Computed values

BiMg$_{14}$LiO$_{16}$ (space group P4/mmm) was studied in PBE0@PBE, where its calculated minimum direct band gap equals 4.008 eV.